Computed values

Within r²SCAN+rVV10, WRu2Cu [Fm-3m, cubic] is found to have a mean density of states in a window of roughly ±0.2 eV centred on E_F of 1.050 states/eV per atom and a mean magnitude of the group velocity on the Fermi surface of 3.138 10⁵ m/s.

Within DFT (LDA), Pt2Al3 [P-3m1, trigonal] is found to have a mean density of states in a window of roughly ±0.2 eV centred on E_F of 0.170 states/eV per atom.

Within DFT-r2SCAN, Ta2Nb3CN4 [P3m1] (on the lattice of Ta2W3CN4) is found to have a mean density of states in a window of roughly ±0.2 eV centred on E_F of 0.261 states/eV per atom.

Cu3AuZn4 [P4/mmm, tetragonal] (fixed Pt3AuZn4 cell) was studied in DFT-PBEsol, where its mean density of states in a window of roughly ±0.2 eV centred on E_F equals 0.281 states/eV per atom.

MgZn8 [I4/mmm, tetragonal] was studied in DFT (LDA), where its mean density of states in a window of roughly ±0.2 eV centred on E_F equals 0.270 states/eV per atom.

ZnPbAs2 [I-42d] (at 2 GPa) was studied in DFT-HSE06, where its mean density of states in a window of roughly ±0.2 eV centred on E_F equals 0.007 states/eV per atom.

D1a WNi4 (uniaxial strain ∥ [110]: -2.4%) was studied in DFT-PBEsol, where its mean density of states in a window of roughly ±0.2 eV centred on E_F equals 0.944 states/eV per atom, its strain energy per atom equals 5.212 meV per atom and its uniaxial stress (+ tensile, − compressive) equals -5.929 GPa.

D022 VNi3 (under biaxial strain of +1.5% in the (001) plane) was studied in HSEsol, where its mean density of states in a window of roughly ±0.2 eV centred on E_F equals 0.347 states/eV per atom, its mean magnitude of the group velocity on the Fermi surface equals 4.709 10⁵ m/s, its strain energy per atom equals 5.342 meV per atom and its mean in-plane stress (negative in compression) equals 5.256 GPa.

Within DFT-r2SCAN, Mo3N [R-3c, rhombohedral] (fixed Ti3N cell) is found to have a mean density of states in a window of roughly ±0.2 eV centred on E_F of 0.702 states/eV per atom.

V2AuC [R3m] was studied in SOGGA, where its mean density of states in a window of roughly ±0.2 eV centred on E_F equals 0.635 states/eV per atom and its mean magnitude of the group velocity on the Fermi surface equals 3.010 10⁵ m/s.

Within DFT-HSE06, In2GaAs2Sb [P-3m1, trigonal] (applied [0001]–[1-100] shear of +3.38%) is found to have a mean density of states in a window of roughly ±0.2 eV centred on E_F of 0.435 states/eV per atom.

W2CuPt [Pmmm, orthorhombic] was studied in DFT-HSE06, where its mean density of states in a window of roughly ±0.2 eV centred on E_F equals 0.380 states/eV per atom and its mean magnitude of the group velocity on the Fermi surface equals 6.518 10⁵ m/s.